compound & symmetry & case & theory & remark & result \\
\hline
ZrC & Fm-3m & Sb migration by the interstitial mechanism & r²SCAN & - & Bader charge on Sb in the most stable configuration -0.96 e; μ(Sb) in the lowest-energy state 0 μ_B; ΔV_rel (ground state) 33.1 Å³; shortest Sb-Zr distance in the lowest-energy state 2.61 angstrom; shortest Sb-C distance in the lowest-energy state 2.75 angstrom \\
the reactant complex of the gas-phase protolysis RhCl3 + HBr → RhBrCl2 + HCl & - & singlet & ωB97X-D3(BJ) & a ground state's spin is unsure & S − S(separated reactants) at 298 K and 1 bar -123.2 J/(mol K) \\
gaseous Mg(tBu)Cl & - & name: (tert-butyl)chloromagnesium & binary-encounter-Bethe (BEB) theory on G0W0 levels//ωB97X-D3(BJ) & not checked against measurements & electron kinetic energy at the ionisation cross-section peak (E_peak) 66 eV \\
Ta4N5 & I4/m, No. 87 & Sn_N defect, lowest-energy inequivalent site & optB86b-vdW on r2SCAN geometries & not checked against measurements & Sn impurity formation energy, referenced to bulk Sn and N2 7.01 eV \\
amorphous In-Zn oxide (In:Zn = 1:5) & - & O atom (bonded to 4 Zn; 3.41 Å from the defect) at an O vacancy (charge +2; the missing O was bonded to 1 In and 3 Zn; nearest metals Zn at 2.0 Å, Zn at 2.2 Å, Zn at 2.5 Å, In at 2.6 Å and In at 3.3 Å) & r²SCAN & not checked against measurements; a learned potential made the glass; without the cell's charged background, about 0.2 eV higher per unit of positive charge; with the core hole its sign may differ & O 1s binding energy shift in the initial-state approximation, relative to the O mean in the pristine film 0.52 eV; initial-state contribution to the O 1s binding energy shift, referenced to the same atom with no defect present 0.38 eV \\
bare anatase TiO2(101) & - & surface Ti atom (bonded to 5 O, and to O of the adsorbate; 0.8 Å below the adsorbate-free surface's top heavy atom) beside adsorbed atomic O, coverage 0.86 per nm² & PBEsol ΔSCF on r2SCAN+rVV10 geometries & less sure for a transition metal in a compound & binding energy offset of the titanium 2p3/2 photoemission peak from the substrate's own peak -0.14 eV \\
hydrogen-passivated Si(110) surface with one H per outermost Si atom & - & C atom (in CH3O2; bonded to 2 H and 2 O) of reacted HCOOH (turned into CH3O2 (with H from the slab, on Si)), coverage 0.80 × 10¹⁴ cm⁻² & r2SCAN+rVV10 & other products may be lower & C–H bond length 1.09 angstrom; min. C-O bond distance 1.40 angstrom; longest C-O bond distance 1.41 angstrom; z − z(top heavy atom of the adsorbate-free surface) 2.6 angstrom \\
single zinc atom on the (110) face of aluminum & - & - & RPBE & the same calculation in r2SCAN+rVV10 missed its lab check on metal adatoms & E_b of the adatom relative to the free atom (negative = bound) -0.878 eV \\
HF* → F* + H* on Si-terminated C54 TiSi2(111) with 15.4 F/nm² precoverage & - & periodic surface cell of 1.36 square nanometres & rev-vdW-DF2 & the layer has a lower arrangement that the search missed; the surface itself rearranges; counts from the reactant's rearranged layer; may include a further rebuilding of the surface & d_TS(F-H), breaking bond 1.24 angstrom; magnitude of the imaginary vibrational wavenumber at the saddle point, slab kept rigid 963 cm-1; net atomic Bader charges summed over the adsorbate in the transition state -0.55 e; ZPE(TS) − ZPE(reactant state) -0.17 eV \\
vacant O site near the boundary between non-crystalline ZrO2 and non-crystalline Al2O3 & - & layer: amorphous Al2O3, distance from interface 1: 1.9 Å, bonded atoms: 3 Al & HSE06 & one site in one model & net spin magnetic moment in charge state 0 0.00 μ_B; shortest Al-Al distance across the vacancy in charge state 0 2.50 angstrom \\
reaction AlH3(N(CH3)3)* → AlH3* + N(CH3)3* on Al-terminated θ-CuAl2(001) precovered with 3.3 (Cp) per nm² & - & periodic surface cell of 1.83 square nanometres & rev-vdW-DF2 & the barrier may be far too high, as the path may not begin at the reactant's lowest pose; the saddle has no imaginary mode on a rigid slab; the surface itself rearranges; the layer rearranges into a higher form than its reference, and a lower one may exist; the search may have missed a lower arrangement of the layer & d_TS(Al-N), breaking bond 3.02 angstrom; net atomic Bader charges summed over the adsorbate in the transition state -0.38 e; ZPE(TS) − ZPE(reactant state) -0.05 eV \\
amorphous HfO2 surface with OH at an areal density of 6.7 nm⁻² & - & C atom (in C12H33HfN4; bonded to 3 H and C; one of 4 alike) of reacted Hf(NEtMe)4 (turned into C12H33HfN4 (with H from the slab, on O)), coverage 0.42 × 10¹⁴ cm⁻² & r2SCAN+rVV10 & one small patch, and a learned potential made the glass; other products may be lower & C–H bond length 1.09 angstrom; r(C-C) 1.53 angstrom; z − z(top heavy atom of the adsorbate-free surface) 3.5 angstrom \\
an O vacancy near the interface of Al2O3 on As-terminated In0.5Ga0.5As(001) & - & 1.8 Å into the amorphous Al2O3 from interface 1, the upper As-terminated (001) face of In0.5Ga0.5As against Al2O3, total charge +2, reaction: H in the O vacancy + H on a nearby anion → the vacancy + H2 & HSE06 + transition-state theory with a kT/h prefactor & one path at one site in one model; the H2 is bound to the site; not checked against measurements & base-10 logarithm of the reverse rate constant (s⁻¹) including zero-point energy at 125 °C 8.7; base-10 logarithm of the reverse rate constant (s⁻¹) including zero-point energy at 400 °C 10.7 \\
single chlorine atom on a pristine suspended single-layer 1H-WSe2 membrane & - & - & r2SCAN+rVV10 & r2SCAN+rVV10 missed the one such barrier measured; bonds of the sheet break open; new bonds form within the sheet & energy of the membrane-crossing transition state relative to the separated atom and sheet 5.74 eV; E_TS for penetration relative to ½ Cl2 7.02 eV \\
Si–F bond cleavage in Si(OH)3-F by OH⁻ in aqueous solution & - & 4 added explicit waters, c(etchant) = 1 mol/L, along the associative path & DLPNO-CCSD(T)/CBS//B3LYP-D4 plus ωB97M-V/SMD solvation & this method missed its lab check & overall free-energy barrier ΔG‡ (25 °C, largest climb from the reactants or any earlier minimum) 48.4 kJ/mol; log10 of the Eyring rate constant per bond (s⁻¹) at 25 °C and 1 M etchant 4.3 \\
ordered Mg0.5Zn0.5O & Pmc21, No. 26 & Au_Mg defect, alloy with ordered site occupancies & r2SCAN with HSE06 band edges & spin-orbit coupling matters here, and is left out; less sure for a partly filled d or f shell; the host's gap may be too narrow; this method missed its lab check & charge-state transition level (0/+) referenced to the VBM 1.28 eV; charge-state transition level (0/+) under the CBM 2.59 eV; charge-state transition level (-/0) referenced to the VBM 2.19 eV; charge-state transition level (-/0) under the CBM 1.68 eV \\
monoclinic Ga2O3 & - & Li_Ga defect, charge 0, spin 1, on the Ga site with 4 O at a mean 1.84 Å, about C1 symmetry, nucleus: O with 2 Ga at 1.89 to 2.01 Å and 1 Li at 1.94 Å, 2.98 Å from the atom with the most spin & HSE06 & - & ¹⁷O isotropic hyperfine coupling constant -29.4 MHz; anisotropic part b of the ¹⁷O hyperfine interaction (A∥ = a_iso + 2b) -63.4 MHz; ¹⁷O C_Q -12.6 MHz; EFG asymmetry parameter η 0.52; Voronoi atomic spin population ρ 0.834 electrons; spin-up minus spin-down s occupation in the atom's PAW sphere 0.013 electrons \\
cubic GaAs & - & V_As-N_As associate, charge +3, atom: N with 4 Ga at 1.97 to 2.12 Å, part of the defect & r²SCAN & - & ground-state q_Bader(N) -1.34 e \\
gas-phase ligand exchange TiCpCl3 + AlCl3 → TiCl4 + AlCpCl2 & - & - & PBE0-D3(BJ)//ωB97X-D3(BJ) & not checked against measurements & heat of reaction ΔH at 298 K 76.2 kJ/mol \\
(0001)-oriented wurtzite Al0.67Sc0.33N between shorted (111)-oriented platinum electrodes & - & 8 cation planes thick, ordered alloy with zigzag chains of the rarer cation, fcc Pt strained to fit the film, abrupt single-domain model, with 1 N removed and 1 O added for each outermost cation at its top interface & r2SCAN+rVV10 & not checked against measurements & energy asymmetry between the polar states, E(P_up) − E(P_down) 0.13 J/m²; top-contact voltage for zero energy difference between opposite polarizations, to linear order -0.06 V \\
β-Si3N4(0001) with 6.0 NH2 and 6.0 NH per nm² & - & band of the rock of NH2 bonded to Si (3 modes per cell) at the reacting site before the step N-H* + Si(nPr)Cl3 → N-Si(nPr)Cl2* + HCl, 1.5 nm² cell & r2SCAN+rVV10 & - & share of the assigned vibration in the band 79 % \\
hydroxylated α-Al2O3(0001) (15.3 bridging OH/nm²) & - & band of the O-H stretch of weakly hydrogen-bonded OH bonded to two Al (one mode per cell) at the reacting site after the step O-H* + Hf(MeCp)2Me(OMe) → O-Hf(MeCp)2(OMe)* + CH4, slab model with a cell area of 1.4 nm² & r2SCAN+rVV10 & not checked against measurements; the product may have lower forms & I_IR per cell (E ⊥ surface) 26 km/mol \\
AlNb3 & Pm-3n, No. 223 & free-standing 0.98 nm thick (100) film, slab of 7 atomic layers ending in aluminum/niobium planes on both sides & RPBE on rescaled r2SCAN geometries & functionals differ widely on its moments & max. site magnetic moment 0.10 μ_B; lowest signed atom-resolved magnetic moment (positive along the largest moment) -0.01 μ_B; signed sum of atomic magnetic moments in the 15-atom cell 0.40 μ_B \\
atomic N on the stepped Ru(10-15) surface & - & N at its most stable site, 1.0 atoms/nm² & BEEF-vdW on rescaled rev-vdW-DF2 geometries & the same calculation in rev-vdW-DF2 missed its lab check on pure metals & ΔE_N = E(N*) + (3/2) E(H2, gas) − E(*) − E(NH3, gas) -0.29 eV \\